Relaxed structures from a DFT study of one impact of a neutral 25 eV Kr atom on Si(100)-(2×1), with one F on each dimer atom; incident along the normal, on a line that passes 1.31 Å from Si 2.5 Å below the top and 0.63 Å from Si 3.9 Å below the top

They can include metastable forms, forms that only their symmetry keeps from distorting, and reference structures, such as a clean host or a free molecule. Many lattices were held, and may come from another functional. Learned potentials proposed many of the starting structures, and made any amorphous part.

A slab after an impact (16 F, 32 H, 1 Kr and 144 Si atoms), relaxed in r2SCAN with the first 64 atoms held:
193
Lattice="10.8715 10.8715 0 -10.8715 10.8715 0 0 0 27.2" pbc="T T F"
H 0.805 0.805 2.004
H 1.912 1.912 2.004
H -1.914 3.522 2
H 3.523 3.523 2.004
H -0.804 4.632 2
H 4.63 4.63 2.004
H -4.63 6.241 2.004
H 0.804 6.24 2
H 6.241 6.241 2.004
H -3.523 7.348 2.004
H 1.914 7.35 2
H 7.348 7.348 2.004
H -7.35 8.957 2
H -1.912 8.959 2.004
H 3.522 8.957 2
H 8.959 8.959 2.004
H -6.24 10.068 2
H -0.806 10.066 2.004
H 4.632 10.068 2
H 10.066 10.066 2.004
H -4.632 11.675 2
H 0.805 11.677 2.004
H 6.24 11.675 2
H -3.522 12.786 2
H 1.912 12.784 2.004
H 7.35 12.786 2
H -1.914 14.393 2
H 3.523 14.395 2.004
H -0.804 15.503 2
H 4.63 15.502 2.004
H 0.804 17.111 2
H 1.914 18.221 2
Si 0 0 2.927
Si -2.718 2.718 2.927
Si 2.718 2.718 2.927
Si -5.436 5.436 2.927
Si 0 5.436 2.927
Si 5.436 5.436 2.927
Si -8.154 8.154 2.927
Si -2.718 8.154 2.927
Si 2.718 8.154 2.927
Si 8.154 8.154 2.927
Si -5.436 10.872 2.927
Si 0 10.872 2.927
Si 5.436 10.872 2.927
Si -2.718 13.589 2.927
Si 2.718 13.589 2.927
Si 0 16.307 2.927
Si -1.359 1.359 4.286
Si -4.077 4.077 4.286
Si 1.359 4.077 4.286
Si -6.795 6.795 4.286
Si -1.359 6.795 4.286
Si 4.077 6.795 4.286
Si -9.513 9.513 4.286
Si -4.077 9.513 4.286
Si 1.359 9.513 4.286
Si 6.795 9.513 4.286
Si -6.795 12.231 4.286
Si -1.359 12.231 4.286
Si 4.077 12.231 4.286
Si -4.077 14.948 4.286
Si 1.359 14.948 4.286
Si -1.359 17.666 4.286
Si -2.716 5.438 5.635
Si 0 8.156 5.643
Si 5.425 8.152 5.646
Si -8.15 10.873 5.638
Si 2.721 10.878 5.647
Si 8.098 10.935 5.579
Si -0.001 13.579 5.647
Si 5.435 13.59 5.65
Si 2.786 16.248 5.578
Si -2.72 16.305 5.627
Si 0.003 19.024 5.623
Si 0.006 2.713 5.656
Si 2.732 5.413 5.679
Si -5.44 8.159 5.656
Si -2.74 10.885 5.679
Si -5.438 13.585 5.656
Si 9.471 9.606 6.864
Si 1.458 17.62 6.861
Si -1.356 4.092 6.998
Si -4.063 6.795 7
Si 1.365 6.807 7.008
Si -6.798 9.541 7.017
Si -1.348 9.519 7.012
Si 4.082 9.526 7.015
Si -9.482 12.226 7.015
Si 1.371 12.238 7.02
Si 6.79 12.253 7.025
Si -1.411 14.913 6.983
Si 4.098 14.941 7.03
Si -4.112 17.613 6.983
Si -4.132 12.233 7.067
Si -6.79 14.891 7.067
Si 8.073 8.255 8.174
Si 0.101 16.229 8.172
Si 10.835 10.871 8.291
Si 2.721 18.983 8.291
Si -2.714 2.752 8.369
Si -5.404 5.438 8.375
Si 0.005 5.446 8.363
Si -2.708 8.153 8.364
Si 2.718 8.179 8.376
Si 0.024 10.874 8.382
Si 5.441 10.882 8.392
Si -2.773 13.61 8.421
Si 2.719 13.603 8.402
Si -5.41 16.248 8.419
Si -5.523 10.89 8.469
Si -8.131 13.497 8.467
Si -0.754 18.275 8.751
Si 0.845 19.864 9.384
Si -1.317 1.389 9.669
Si 1.379 4.078 9.696
Si -6.775 6.825 9.681
Si -1.337 6.812 9.744
Si 4.091 6.791 9.677
Si -4.081 9.517 9.699
Si 6.84 9.515 9.721
Si -1.367 12.24 9.691
Si 1.344 14.997 9.738
Si -4.059 4.091 9.786
Si 1.394 9.546 9.788
Si 4.092 12.249 9.781
Si -4.129 14.891 9.885
Si -6.956 12.064 10.012
Si 0.043 2.717 11.047
Si 2.737 5.444 11.031
Si 5.481 8.105 11.026
Si -2.715 10.871 11.031
Si 8.238 10.903 11.014
Si 2.737 16.385 11.038
Si -2.681 5.462 11.133
Si -5.44 8.179 11.057
Si 0.02 8.168 11.12
Si -0.063 13.634 11.052
Kr -1.388 17.583 11.143
Si 2.755 10.909 11.191
Si 5.451 13.597 11.166
Si -5.458 13.566 11.386
Si -8.26 10.751 11.666
Si 0.873 19.88 11.705
Si -3.522 15.504 12.093
Si -1.297 4.08 12.436
Si -4.064 6.841 12.436
Si 1.401 6.8 12.423
Si -1.353 9.542 12.425
Si 4.175 9.474 12.445
Si 6.876 12.208 12.447
Si 4.057 15.013 12.448
Si 1.316 12.319 12.452
Si 4.037 4.227 12.587
Si 6.659 6.832 12.646
Si 9.625 9.777 12.569
Si -3.944 12.162 12.579
Si 1.623 17.761 12.622
Si 1.294 1.544 12.693
Si -6.612 9.423 12.711
Si -1.338 14.795 12.694
Si 7.776 8.688 13.65
Si 6.013 10.368 13.636
Si 2.23 14.14 13.65
Si -2.31 2.395 13.705
Si 0.459 5.055 13.665
Si -5.746 5.822 13.699
Si 3.097 7.792 13.698
Si -3.094 8.598 13.67
Si -0.374 11.246 13.701
Si 0.536 15.894 13.701
Si 2.189 3.4 13.778
Si 4.792 6.1 13.841
Si -4.762 10.321 13.791
Si -0.581 0.75 13.866
Si -7.383 7.539 13.898
Si -2.094 12.909 13.851
F -2.837 2.901 15.137
F -5.258 5.304 15.141
F 2.567 8.324 15.122
F 0.147 10.74 15.137
F 0.022 5.471 15.156
F -2.659 8.143 15.15
F 8.173 8.387 15.18
F 5.632 10.707 15.162
F 2.604 13.728 15.158
F 0.231 16.243 15.243
F 2.505 3.067 15.323
F -5.129 10.628 15.329
F -0.219 0.333 15.376
F 5.159 5.704 15.355
F -2.572 13.189 15.362
F -7.712 7.812 15.45
